Relaxed structures from a DFT study of the etch step *OH + *OH → *O + H2O(g) (H2O forming from OH and a neighbouring OH; once the site has reacted with 2 HF) on bare β-Ga2O3(010)

They can include metastable forms, forms that only their symmetry keeps from distorting, and reference structures, such as a clean host or a free molecule. Many lattices were held, and may come from another functional. Learned potentials proposed many of the starting structures, and made any amorphous part.

A slab (2 F, 48 Ga and 71 O atoms), relaxed in r2SCAN+rVV10 with the first 40 atoms held:
121
Lattice="11.595 0 0 -2.9132 11.8541 0 0 0 22.5" pbc="T T F"
O 1.456 0.069 6.014
O 7.253 0.069 6.014
O 1.499 3.641 6.036
O 7.296 3.641 6.036
O 4.134 3.983 6
O 9.931 3.983 6
O -1.263 7.878 6.001
O 4.535 7.878 6.001
O 1.372 8.219 6.035
O 7.17 8.219 6.035
O 1.416 11.791 6.014
O 7.213 11.791 6.014
Ga 1.415 1.8 6.404
Ga 7.212 1.8 6.404
Ga -0.049 4.481 6.366
Ga 5.748 4.481 6.366
Ga 2.92 7.38 6.366
Ga 8.718 7.38 6.366
Ga 1.456 10.06 6.404
Ga 7.253 10.06 6.404
Ga 4.34 0.983 7.488
Ga 10.137 0.983 7.488
Ga 3.006 4.064 7.47
Ga 8.803 4.064 7.47
Ga -0.135 7.796 7.471
Ga 5.663 7.796 7.471
Ga -1.469 10.877 7.488
Ga 4.329 10.877 7.488
O 0.099 5.854 7.574
O 5.896 5.854 7.574
O 2.772 6.006 7.574
O 8.57 6.006 7.574
O 0.068 2.008 7.723
O 5.866 2.008 7.723
O 2.818 2.07 7.684
O 8.616 2.07 7.684
O 0.053 9.79 7.684
O 5.85 9.79 7.684
O 2.803 9.852 7.722
O 8.6 9.852 7.722
O -1.33 7.804 9.038
O 1.496 0.003 9.086
O 10.086 0.015 9.105
O 7.374 3.877 9.112
O 4.186 4.058 9.06
O 9.994 4.067 9.05
O 4.467 7.797 9.055
O 1.303 7.994 9.141
O 7.082 7.989 9.108
O 4.367 11.817 9.149
O 4.29 0.043 9.158
Ga 1.337 1.907 9.241
Ga 7.117 1.884 9.245
O 1.569 3.87 9.151
Ga 0.015 4.912 9.203
Ga 5.812 4.906 9.194
Ga 2.857 6.934 9.202
Ga 8.636 6.961 9.181
Ga 1.569 9.987 9.216
Ga 7.311 9.966 9.245
Ga 8.818 4.057 10.548
Ga -0.167 7.804 10.517
Ga 3.029 4.001 10.578
Ga 5.654 7.835 10.551
O 0.081 9.79 10.646
Ga -1.485 10.853 10.593
Ga 4.323 1.05 10.738
Ga 10.07 0.992 10.656
O 0.089 1.876 10.699
O 5.943 1.9 10.741
O 2.743 2.048 10.715
O 8.55 2.071 10.679
O 0.096 5.931 10.721
O 2.802 5.911 10.709
O 5.835 5.927 10.7
O 8.673 5.968 10.694
O 5.899 9.802 10.687
O 8.533 9.951 10.724
Ga 4.352 10.854 10.74
O 2.734 9.962 10.751
O 10.108 3.993 12.036
O 4.231 3.973 12.086
O 7.371 3.965 12.071
O -1.336 7.936 12.076
O 4.417 7.912 12.064
O 7.177 7.969 12.1
Ga 1.379 9.946 12.116
O 10.004 0.008 12.233
O 1.442 8.032 12.204
O -1.301 11.823 12.187
Ga 1.113 1.867 12.292
Ga 7.181 2.02 12.29
O 1.52 3.783 12.261
Ga 5.791 4.943 12.314
Ga 0.043 4.966 12.347
Ga 2.926 6.871 12.309
Ga 8.71 6.915 12.314
Ga 7.383 9.935 12.34
O 1.374 11.815 12.308
O 4.377 11.839 12.354
Ga 8.8 4.172 13.392
Ga -0.017 7.742 13.418
Ga 5.75 7.697 13.387
Ga 2.995 4.157 13.49
Ga -1.44 10.515 13.469
O 5.891 2.143 13.636
Ga 5.372 0.479 13.717
Ga 10.066 1.177 13.71
O 8.661 2.36 13.686
O 0.141 9.628 13.726
O 0.152 1.735 13.85
O 2.871 5.904 13.824
O 8.725 5.901 13.812
O 0.034 6.015 13.827
O 5.807 5.971 13.805
O 5.918 9.493 13.752
O 8.579 9.873 13.786
Ga 4.783 10.865 13.961
F 2.925 2.562 14.285
O 3.078 10.865 14.569
F 9.026 0.049 14.864

A slab (2 F, 48 Ga and 71 O atoms), relaxed in r2SCAN+rVV10 with the first 40 atoms held:
121
Lattice="11.595 0 0 -2.9132 11.8541 0 0 0 22.5" pbc="T T F"
O 1.456 0.069 6.014
O 7.253 0.069 6.014
O 1.499 3.641 6.036
O 7.296 3.641 6.036
O 4.134 3.983 6
O 9.931 3.983 6
O -1.263 7.878 6
O 4.535 7.878 6
O 1.372 8.219 6.035
O 7.17 8.219 6.035
O 1.416 11.791 6.014
O 7.213 11.791 6.014
Ga 1.415 1.8 6.404
Ga 7.213 1.8 6.404
Ga -0.049 4.481 6.366
Ga 5.748 4.481 6.366
Ga 2.92 7.38 6.366
Ga 8.718 7.38 6.366
Ga 1.456 10.06 6.404
Ga 7.253 10.06 6.404
Ga 4.34 0.983 7.488
Ga 10.137 0.983 7.488
Ga 3.006 4.064 7.471
Ga 8.803 4.064 7.471
Ga -0.135 7.796 7.471
Ga 5.663 7.796 7.471
Ga -1.469 10.877 7.488
Ga 4.329 10.877 7.488
O 0.099 5.854 7.574
O 5.896 5.854 7.574
O 2.772 6.006 7.574
O 8.57 6.006 7.574
O 0.068 2.008 7.723
O 5.866 2.008 7.723
O 2.818 2.07 7.684
O 8.616 2.07 7.684
O 0.053 9.79 7.684
O 5.85 9.79 7.684
O 2.803 9.852 7.723
O 8.6 9.852 7.723
O 4.298 0.018 9.123
O 7.282 0.026 9.061
O 1.573 3.884 9.118
O 4.19 4.097 9.067
O 9.974 4.066 9.054
O -1.327 7.785 9.053
O 4.491 7.787 9.074
O 1.293 7.977 9.112
O -1.419 11.836 9.116
O 7.186 11.848 9.098
O 7.328 3.883 9.169
Ga 0.006 4.898 9.188
Ga 5.795 4.969 9.227
Ga 8.663 6.913 9.207
Ga 2.86 6.953 9.193
O 7.126 7.986 9.152
Ga 1.524 9.963 9.219
Ga 1.336 1.894 9.256
Ga 7.11 1.921 9.282
Ga 7.355 9.958 9.279
Ga -0.14 7.798 10.531
Ga 4.311 10.876 10.549
Ga 10.124 0.983 10.631
O 8.588 2.029 10.64
Ga 2.993 4.041 10.557
Ga 8.805 3.962 10.56
Ga 5.692 7.892 10.556
O 5.846 9.798 10.633
Ga 4.298 1.008 10.683
O 0.134 1.874 10.748
O 2.77 2.071 10.659
O 0.04 5.902 10.705
O 8.602 5.877 10.711
O 2.893 5.982 10.732
O 0.091 9.785 10.659
O 2.727 9.936 10.727
Ga -1.445 10.877 10.68
O 5.96 1.777 10.812
O 5.834 6.001 10.762
O 8.542 10.001 10.792
O 4.256 3.972 12.04
O -1.367 7.869 12.043
O 1.503 3.91 12.088
O 10.024 3.909 12.104
O 1.401 7.971 12.101
O 7.233 3.768 12.177
O 7.279 8.037 12.191
Ga 1.418 9.943 12.196
O 1.578 0.008 12.253
O 10.016 0.004 12.261
Ga -0.037 4.943 12.328
Ga 5.787 4.935 12.325
Ga 8.734 6.83 12.313
Ga 2.932 6.925 12.344
O 4.44 8.124 12.272
O 4.379 11.639 12.259
O 1.322 11.838 12.255
Ga 1.289 1.931 12.362
Ga 6.917 1.762 12.517
Ga 7.662 9.995 12.525
Ga 4.494 10.019 13.104
Ga 2.94 4.146 13.381
Ga 8.656 4.06 13.409
Ga -0.047 7.719 13.38
Ga 10.105 1.388 13.469
Ga 5.958 7.681 13.504
Ga 4.117 1.125 13.748
O 2.759 2.348 13.7
O 0.158 9.533 13.676
F 2.787 9.839 13.734
O 0.097 2.001 13.805
O 8.522 2.205 13.781
O 8.63 5.805 13.805
O 2.905 5.881 13.812
O -0.013 5.993 13.808
O 5.787 5.958 13.823
Ga -1.205 10.779 13.77
O 5.757 1.766 13.937
O 6.011 9.505 13.934
O 8.777 10.061 13.973
F 2.926 0.005 14.803

A slab (2 F, 48 Ga and 71 O atoms), relaxed in r2SCAN+rVV10 with the first 40 atoms held:
121
Lattice="11.595 0 0 -2.9132 11.8541 0 0 0 22.5" pbc="T T F"
O 1.456 0.069 6.014
O 7.253 0.069 6.014
O 1.499 3.641 6.036
O 7.296 3.641 6.036
O 4.134 3.983 6
O 9.931 3.983 6
O -1.263 7.878 6
O 4.535 7.878 6
O 1.372 8.219 6.035
O 7.17 8.219 6.035
O 1.416 11.791 6.014
O 7.213 11.791 6.014
Ga 1.415 1.8 6.404
Ga 7.213 1.8 6.404
Ga -0.049 4.481 6.366
Ga 5.748 4.481 6.366
Ga 2.92 7.38 6.366
Ga 8.718 7.38 6.366
Ga 1.456 10.06 6.404
Ga 7.253 10.06 6.404
Ga 4.34 0.983 7.488
Ga 10.137 0.983 7.488
Ga 3.006 4.064 7.471
Ga 8.803 4.064 7.471
Ga -0.135 7.796 7.471
Ga 5.663 7.796 7.471
Ga -1.469 10.877 7.488
Ga 4.329 10.877 7.488
O 0.099 5.854 7.574
O 5.896 5.854 7.574
O 2.772 6.006 7.574
O 8.57 6.006 7.574
O 0.068 2.008 7.723
O 5.866 2.008 7.723
O 2.818 2.07 7.684
O 8.616 2.07 7.684
O 0.053 9.79 7.684
O 5.85 9.79 7.684
O 2.803 9.852 7.723
O 8.6 9.852 7.723
O 4.29 0.035 9.125
O 7.276 0.024 9.072
O 10.094 -0.001 9.098
O 1.589 3.888 9.138
O 4.194 4.09 9.096
O 9.979 4.071 9.059
O -1.323 7.761 9.056
O 4.491 7.776 9.071
O 1.293 7.964 9.101
O -1.418 11.851 9.107
Ga 1.34 1.91 9.217
O 7.344 3.892 9.164
Ga 0.016 4.898 9.191
Ga 5.803 4.969 9.233
Ga 2.858 6.946 9.194
Ga 8.659 6.906 9.213
O 7.125 7.973 9.151
Ga 1.528 9.967 9.222
Ga 7.094 1.924 9.27
Ga 7.362 9.951 9.279
Ga -0.136 7.784 10.534
Ga 4.344 10.824 10.545
Ga 10.082 0.986 10.626
Ga 8.825 3.984 10.57
Ga 3.03 4.054 10.618
Ga 5.675 7.896 10.563
O 0.102 9.757 10.631
O 5.891 9.795 10.604
Ga -1.417 10.846 10.645
Ga 4.298 1.044 10.681
O 0.074 1.941 10.663
O 2.739 2.09 10.703
O 8.551 2.051 10.682
O 0.08 5.88 10.723
O 8.6 5.885 10.732
O 2.89 5.978 10.74
O 2.759 9.894 10.691
O 5.923 1.879 10.778
O 5.831 5.992 10.777
O 8.556 10.004 10.783
O -1.368 7.852 12.038
O 10.073 3.904 12.109
O 1.391 7.973 12.101
O 1.275 11.789 12.136
O 1.584 0.037 12.177
Ga 1.229 1.916 12.171
O 7.263 3.794 12.227
O 1.578 3.858 12.234
O 4.232 3.99 12.157
O 7.28 8.085 12.234
O 4.428 8.161 12.222
Ga 1.488 9.899 12.193
O 4.476 11.73 12.169
O 10.077 0.065 12.267
Ga 8.711 6.854 12.338
Ga 2.955 6.978 12.317
Ga 7.012 1.817 12.409
Ga 0.014 4.938 12.355
Ga 5.794 4.953 12.365
Ga 7.663 10.035 12.517
Ga 4.397 10.277 13.311
Ga 8.719 4.079 13.442
Ga -0.061 7.728 13.389
Ga 10.235 1.435 13.497
Ga 2.979 4.299 13.546
Ga 5.87 7.771 13.472
O 0.117 9.545 13.655
Ga -1.178 10.855 13.721
Ga 4.813 0.286 13.843
O 0.294 1.938 13.776
O 8.66 2.244 13.834
O 8.664 5.82 13.823
O 0.005 5.999 13.82
O 5.801 6.036 13.817
O 2.896 6.052 13.843
O 2.662 10.339 13.815
O 5.896 1.674 13.874
O 5.954 9.598 13.909
O 8.781 10.183 13.965
F 3.01 2.876 14.577
F 3.09 0.096 14.656

A slab (2 F, 48 Ga and 71 O atoms), relaxed in r2SCAN+rVV10 with the first 40 atoms held:
121
Lattice="11.595 0 0 -2.9132 11.8541 0 0 0 22.5" pbc="T T F"
O 1.456 0.069 6.014
O 7.253 0.069 6.014
O 1.499 3.641 6.036
O 7.296 3.641 6.036
O 4.134 3.983 6
O 9.931 3.983 6
O -1.263 7.878 6
O 4.535 7.878 6
O 1.372 8.219 6.035
O 7.17 8.219 6.035
O 1.416 11.791 6.014
O 7.213 11.791 6.014
Ga 1.415 1.8 6.404
Ga 7.213 1.8 6.404
Ga -0.049 4.481 6.366
Ga 5.748 4.481 6.366
Ga 2.92 7.38 6.366
Ga 8.718 7.38 6.366
Ga 1.456 10.06 6.404
Ga 7.253 10.06 6.404
Ga 4.34 0.983 7.488
Ga 10.137 0.983 7.488
Ga 3.006 4.064 7.471
Ga 8.803 4.064 7.471
Ga -0.135 7.796 7.471
Ga 5.663 7.796 7.471
Ga -1.469 10.877 7.488
Ga 4.329 10.877 7.488
O 0.099 5.854 7.574
O 5.896 5.854 7.574
O 2.772 6.006 7.574
O 8.57 6.006 7.574
O 0.068 2.008 7.723
O 5.866 2.008 7.723
O 2.818 2.07 7.684
O 8.616 2.07 7.684
O 0.053 9.79 7.684
O 5.85 9.79 7.684
O 2.803 9.852 7.723
O 8.6 9.852 7.723
O 4.453 7.796 9.022
O 1.513 0.032 9.073
O 4.289 0.042 9.142
O 10.102 0.004 9.124
O 7.364 3.869 9.147
O 4.199 4.07 9.063
O 9.973 4.08 9.062
O -1.319 7.767 9.059
O 1.293 7.986 9.102
O 4.356 11.833 9.127
Ga 1.317 1.921 9.23
O 1.561 3.876 9.157
Ga -0.001 4.916 9.2
Ga 5.82 4.93 9.205
Ga 2.839 6.938 9.183
Ga 8.654 6.916 9.219
O 7.116 7.988 9.153
Ga 1.552 9.979 9.199
Ga 7.122 1.887 9.273
Ga 7.329 9.961 9.271
Ga -0.137 7.8 10.538
Ga 5.616 7.888 10.506
Ga 3.038 4.027 10.572
Ga 8.812 3.993 10.578
O 0.106 9.81 10.615
O 5.882 9.799 10.605
Ga -1.362 10.954 10.63
Ga 10.054 0.926 10.708
Ga 4.322 1.04 10.713
O 0.058 1.849 10.705
O 8.568 2.022 10.689
O 2.746 2.08 10.709
O 0.083 5.908 10.724
O 2.85 5.936 10.7
O 5.875 5.986 10.698
O 2.728 9.958 10.727
O 8.657 10.012 10.697
Ga 4.339 10.824 10.676
O 5.945 1.88 10.776
O 8.629 5.927 10.754
O 1.415 8.014 12.029
O 7.303 3.849 12.131
O 4.253 4.011 12.089
O 10.098 3.952 12.068
O -1.35 7.927 12.076
O 4.495 7.988 12.054
Ga 1.386 10.003 12.093
O 1.621 0.043 12.216
Ga 1.161 1.908 12.226
Ga 2.959 6.988 12.247
O 4.326 0.031 12.282
O 1.558 3.839 12.265
Ga 5.823 4.988 12.298
O 4.401 11.76 12.328
Ga 6.986 1.883 12.436
Ga 0.017 4.974 12.361
Ga 8.747 6.852 12.391
O 7.373 8.158 12.381
O 7.129 11.729 12.397
Ga 8.172 9.88 12.479
Ga 8.746 4.087 13.397
Ga 3.005 4.356 13.449
Ga 0.024 7.795 13.383
Ga 5.582 10.946 13.45
Ga 5.785 7.79 13.457
O 8.629 2.272 13.705
O 0.357 9.604 13.668
Ga 10.19 1.312 13.785
O 0.23 1.934 13.815
O 5.804 1.933 13.839
O 5.861 6.033 13.755
O 0.058 6.063 13.804
O 2.908 6.086 13.803
O 8.74 5.802 13.857
Ga -0.951 11.001 13.919
Ga 4.283 1.06 13.957
O 9.066 10.117 14.006
O 5.647 9.392 14.262
F 3.159 2.821 14.384
F 9.294 0.062 14.887
O 3.008 0.249 14.879
